At the r2SCAN + T-matrix and Boltzmann transport level, Ca on the Ga site in beta-gallium(III) oxide [C2/m] (octahedral Ga site, charge -1, no free-carrier scattering, 1e20 defects/cm³) (remark: this method missed its lab check on dopants that give free carriers; the longest shear waves are probably too slow) shows an avg. phonon-defect scattering rate (ΔM only, f = 1 THz) of 0.014 ns⁻¹.
According to r2SCAN + T-matrix and Boltzmann transport, Cu on the Ga site in wurtzite gallium nitride (charge -1, 1 unpaired electron, no free-carrier scattering, 1e20 defects/cm³) (remark: this method missed its lab check on dopants that give free carriers; leaves out scattering by the defect's spin or reorientation) has an avg. phonon-defect scattering rate (ΔM only, f = 1 THz) of 0.00036 ns⁻¹, an avg. phonon-defect scattering rate (ΔM only, f = 1.5 THz) of 0.0019 ns⁻¹, an avg. phonon-defect scattering rate (ΔM only, f = 2 THz) of 0.0062 ns⁻¹, an avg. phonon-defect scattering rate (ΔM only, f = 3 THz) of 0.038 ns⁻¹, an avg. phonon-defect scattering rate (ΔM only, f = 4 THz) of 0.21 ns⁻¹ and an avg. phonon-defect scattering rate (ΔM only, f = 6 THz) of 1.2 ns⁻¹.
According to r2SCAN + T-matrix and Boltzmann transport, Ta on the Zn site in zincite (zinc oxide) (charge +3, no free-carrier scattering, 1e20 defects/cm³) (remark: this method missed its lab check on dopants that give free carriers) has an avg. phonon-defect scattering rate (ΔM only, f = 1.5 THz) of 6.9 ns⁻¹, an avg. phonon-defect scattering rate (ΔM only, f = 2 THz) of 57 ns⁻¹, an avg. phonon-defect scattering rate (ΔM only, f = 3 THz) of 29 ns⁻¹ and an avg. phonon-defect scattering rate (ΔM only, f = 4 THz) of 25 ns⁻¹.
According to r2SCAN + T-matrix and Boltzmann transport, La on Al's site in zinc-blende AlAs [F-43m] (neutral, 1e20 defects/cm³) (remark: this method missed its lab check) has an avg. phonon-defect scattering rate (ΔM only, f = 0.5 THz) of 0.037 ns⁻¹, an avg. phonon-defect scattering rate (ΔM only, f = 1 THz) of 0.85 ns⁻¹, an avg. phonon-defect scattering rate (ΔM only, f = 1.5 THz) of 9.0 ns⁻¹, an avg. phonon-defect scattering rate (ΔM only, f = 2 THz) of 96 ns⁻¹, an avg. phonon-defect scattering rate (ΔM only, f = 3 THz) of 47 ns⁻¹ and an avg. phonon-defect scattering rate (ΔM only, f = 4 THz) of 35 ns⁻¹.
According to HSE06 (partly with r2SCAN force constants) + T-matrix and Boltzmann transport, vanadium on the Ga site in indium gallium zinc oxide (ZnInGaO4) [R3m] (ordered model, charge +2, no free-carrier scattering, 1e20 defects/cm³) (remark: the same calculation in r2SCAN missed its lab check on dopants that give free carriers; the real, disordered material conducts heat much less well) has an avg. phonon-defect scattering rate (ΔM only, f = 0.5 THz) of 0.00038 ns⁻¹, an avg. phonon-defect scattering rate (ΔM only, f = 1 THz) of 0.0059 ns⁻¹, an avg. phonon-defect scattering rate (ΔM only, f = 1.5 THz) of 0.030 ns⁻¹, an avg. phonon-defect scattering rate (ΔM only, f = 2 THz) of 0.090 ns⁻¹, an avg. phonon-defect scattering rate (ΔM only, f = 3 THz) of 0.15 ns⁻¹ and an avg. phonon-defect scattering rate (ΔM only, f = 4 THz) of 0.91 ns⁻¹.
According to r2SCAN + T-matrix and Boltzmann transport, Cr on the C site in 3C-silicon carbide (charge +1, 3 unpaired electrons, Cr relaxed off the site, like an interstitial beside a vacancy, no free-carrier scattering, 1e20 defects/cm³) (remark: this method missed its lab check on dopants that give free carriers; leaves out scattering by the defect's spin or reorientation) has an avg. phonon-defect scattering rate (ΔM only, f = 2 THz) of 0.15 ns⁻¹, an avg. phonon-defect scattering rate (ΔM only, f = 3 THz) of 0.88 ns⁻¹, an avg. phonon-defect scattering rate (ΔM only, f = 4 THz) of 3.6 ns⁻¹, an avg. phonon-defect scattering rate (ΔM only, f = 6 THz) of 44 ns⁻¹, an avg. phonon-defect scattering rate (ΔM only, f = 8 THz) of 110 ns⁻¹ and an avg. phonon-defect scattering rate (ΔM only, f = 12 THz) of 42 ns⁻¹.
At the r2SCAN + T-matrix and Boltzmann transport level, P on Al's site in wurtzite AlN [P63mc] (charge +2, no free-carrier scattering, 1e20 defects/cm³) (remark: this method missed its lab check on dopants that give free carriers) shows an avg. phonon-defect scattering rate (ΔM only, f = 2 THz) of 0.0025 ns⁻¹, an avg. phonon-defect scattering rate (ΔM only, f = 3 THz) of 0.014 ns⁻¹, an avg. phonon-defect scattering rate (ΔM only, f = 4 THz) of 0.047 ns⁻¹, an avg. phonon-defect scattering rate (ΔM only, f = 6 THz) of 0.37 ns⁻¹, an avg. phonon-defect scattering rate (ΔM only, f = 8 THz) of 2.5 ns⁻¹ and an avg. phonon-defect scattering rate (ΔM only, f = 12 THz) of 2.9 ns⁻¹.
According to PBEsol (partly with r2SCAN force constants) + T-matrix and Boltzmann transport, substitutional Li in diamond-cubic germanium [Fd-3m] (charge -3, Li relaxed off the site, like an interstitial beside a vacancy, no free-carrier scattering, 1e20 defects/cm³) (remark: the same calculation in r2SCAN missed its lab check on dopants that give free carriers; rough, as its electronic state depends on the k-points; the host's gap nearly or wholly closes in this functional; rough, as a distortion around the defect is nearly unstable; the force constants are rough; sensitive to a small gap between the defect's levels) has an avg. phonon-defect scattering rate (ΔM only, f = 0.5 THz) of 0.011 ns⁻¹, an avg. phonon-defect scattering rate (ΔM only, f = 1 THz) of 0.18 ns⁻¹, an avg. phonon-defect scattering rate (ΔM only, f = 1.5 THz) of 1.2 ns⁻¹, an avg. phonon-defect scattering rate (ΔM only, f = 2 THz) of 6.5 ns⁻¹, an avg. phonon-defect scattering rate (ΔM only, f = 3 THz) of 34 ns⁻¹ and an avg. phonon-defect scattering rate (ΔM only, f = 4 THz) of 9.8 ns⁻¹.
At the PBEsol (partly with r2SCAN force constants) + T-matrix and Boltzmann transport level, Fe on Ge's site in zinc-blende GeSi [F-43m] (ordered model, neutral, 1e20 defects/cm³) (remark: the same calculation in r2SCAN missed its lab check; from a small supercell, whose images affect the defect strongly; the real, disordered material conducts heat much less well) shows an avg. phonon-defect scattering rate (ΔM only, f = 0.5 THz) of 0.00064 ns⁻¹, an avg. phonon-defect scattering rate (ΔM only, f = 1 THz) of 0.011 ns⁻¹, an avg. phonon-defect scattering rate (ΔM only, f = 1.5 THz) of 0.066 ns⁻¹, an avg. phonon-defect scattering rate (ΔM only, f = 2 THz) of 0.33 ns⁻¹, an avg. phonon-defect scattering rate (ΔM only, f = 3 THz) of 5.0 ns⁻¹ and an avg. phonon-defect scattering rate (ΔM only, f = 4 THz) of 7.7 ns⁻¹.
At the r2SCAN + T-matrix and Boltzmann transport level, Se on the O site in alpha-aluminum oxide [R-3c] (neutral, 1e20 defects/cm³) (remark: this method missed its lab check) shows an avg. phonon-defect scattering rate (ΔM only, f = 2 THz) of 0.45 ns⁻¹, an avg. phonon-defect scattering rate (ΔM only, f = 3 THz) of 3.2 ns⁻¹, an avg. phonon-defect scattering rate (ΔM only, f = 4 THz) of 18 ns⁻¹, an avg. phonon-defect scattering rate (ΔM only, f = 6 THz) of 140 ns⁻¹, an avg. phonon-defect scattering rate (ΔM only, f = 8 THz) of 71 ns⁻¹ and an avg. phonon-defect scattering rate (ΔM only, f = 12 THz) of 30 ns⁻¹.
According to HSE06 (partly with r2SCAN force constants) + T-matrix and Boltzmann transport, Al on the B site in cubic boron arsenide [F-43m] (neutral, 1e20 defects/cm³) (remark: the same calculation in r2SCAN missed its lab check) has an avg. phonon-defect scattering rate (ΔM only, f = 1.5 THz) of 0.010 ns⁻¹, an avg. phonon-defect scattering rate (ΔM only, f = 2 THz) of 0.034 ns⁻¹, an avg. phonon-defect scattering rate (ΔM only, f = 3 THz) of 0.21 ns⁻¹, an avg. phonon-defect scattering rate (ΔM only, f = 4 THz) of 1.1 ns⁻¹, an avg. phonon-defect scattering rate (ΔM only, f = 6 THz) of 2.9 ns⁻¹ and an avg. phonon-defect scattering rate (ΔM only, f = 8 THz) of 0.76 ns⁻¹.